{"compound": "vanadium sulfide (V3S2)", "space_group": "I4/mmm", "method": "r2SCAN+rVV10", "vanadium 3d occupation number per atom": 3.9, "occupied V 3d band centre relative to EF [eV]": -2.16, "sulfur 3p occupation number per atom": 4.5, "occupied S 3p band centre relative to EF [eV]": -5.01}
{"compound": "Tl2NpBr6", "space_group": "P-31m", "method": "r2SCAN+rVV10", "thallium 6s occupation number per atom": 2.0, "thallium 6s band centre (filled states only, valence band top at zero) [eV]": -3.75, "thallium 6p occupation number per atom": 0.8, "neptunium 6d occupation number per atom": 2.2, "neptunium 5f occupation number per atom": 3.9, "neptunium 5f band centre (filled states only, valence band top at zero) [eV]": -1.11}
{"compound": "Y3Mg2Ru", "space_group": "Cmmm", "method": "DFT-r2SCAN", "yttrium 4d occupation number per atom": 2.3, "occupied Y 4d band centre relative to EF [eV]": -1.52, "ruthenium 4d occupation number per atom": 7.5, "occupied Ru 4d band centre relative to EF [eV]": -1.82}
{"compound": "TaNbWMn intermetallic", "space_group": "P4mm", "method": "DFT-r2SCAN", "tantalum 5d occupation number per atom": 4.0, "occupied Ta 5d band centre relative to EF [eV]": -2.50, "niobium 4d occupation number per atom": 4.3, "occupied Nb 4d band centre relative to EF [eV]": -2.43, "tungsten 5d occupation number per atom": 5.0, "occupied W 5d band centre relative to EF [eV]": -2.30}
{"compound": "lead vanadium tungsten oxide (PbVWO6)", "space_group": "C2", "method": "r2SCAN+U", "tungsten 5d occupation number per atom": 2.9, "tungsten 5d band centre (filled states only, valence band top at zero) [eV]": -5.62, "oxygen 2p occupation number per atom": 4.9, "oxygen 2p band centre (filled states only, valence band top at zero) [eV]": -3.84}
{"compound": "ZrMoAl6 intermetallic", "space_group": "P4/mmm", "method": "DFT-r2SCAN", "zirconium 4d occupation number per atom": 3.7, "occupied Zr 4d band centre relative to EF [eV]": -2.19, "molybdenum 4d occupation number per atom": 5.7, "occupied Mo 4d band centre relative to EF [eV]": -2.63, "aluminum 3p occupation number per atom": 2.1, "occupied Al 3p band centre relative to EF [eV]": -3.98}
{"compound": "La6Sb5Te", "space_group": "C2/m", "method": "r2SCAN+rVV10", "lanthanum 5d occupation number per atom": 2.0, "lanthanum 4f occupation number per atom": 0.2, "occupied La 4f band centre relative to EF [eV]": -1.80, "antimony 5s occupation number per atom": 1.5, "occupied Sb 5s band centre relative to EF [eV]": -8.99, "antimony 5p occupation number per atom": 3.8}
{"compound": "La6RhIn2", "space_group": "P-62m", "method": "DFT-r2SCAN", "lanthanum 5d occupation number per atom": 2.2, "occupied La 5d band centre relative to EF [eV]": -1.29, "lanthanum 4f occupation number per atom": 0.1, "occupied La 4f band centre relative to EF [eV]": -1.16, "rhodium 4d occupation number per atom": 8.3, "occupied Rh 4d band centre relative to EF [eV]": -2.64}
{"compound": "barium rhodium fluoride (BaRhF5)", "space_group": "C2/c", "method": "DFT-r2SCAN", "barium 5p occupation number per atom": 5.9, "barium 5p band centre (filled states only, valence band top at zero) [eV]": -11.04, "rhodium 4d occupation number per atom": 7.0, "rhodium 4d band centre (filled states only, valence band top at zero) [eV]": -1.98, "fluorine 2p occupation number per atom": 5.7, "fluorine 2p band centre (filled states only, valence band top at zero) [eV]": -4.19}
{"compound": "rubidium scandium titanium telluride (Rb3Sc2TiTe6)", "space_group": "C2/m", "method": "r2SCAN+rVV10", "rubidium 4p occupation number per atom": 6.0, "rubidium 4p band centre (filled states only, valence band top at zero) [eV]": -11.98, "scandium 3d occupation number per atom": 1.6, "titanium 3d occupation number per atom": 2.6, "titanium 3d band centre (filled states only, valence band top at zero) [eV]": -1.67, "tellurium 5s occupation number per atom": 1.8}
{"compound": "niobium rhodium telluride (Nb2RhTe6)", "space_group": "C2/m", "method": "r2SCAN+rVV10", "rhodium 4d occupation number per atom": 8.4, "occupied Rh 4d band centre relative to EF [eV]": -2.61, "niobium 4d occupation number per atom": 4.3, "occupied Nb 4d band centre relative to EF [eV]": -2.15, "tellurium 5s occupation number per atom": 1.8, "occupied Te 5s band centre relative to EF [eV]": -11.25}
{"compound": "LaCuAgIn intermetallic", "space_group": "F-43m", "method": "DFT-r2SCAN", "lanthanum 5d occupation number per atom": 2.6, "occupied La 5d band centre relative to EF [eV]": -2.11, "lanthanum 4f occupation number per atom": 0.1, "occupied La 4f band centre relative to EF [eV]": -2.03, "copper 3d occupation number per atom": 9.7, "occupied Cu 3d band centre relative to EF [eV]": -2.61}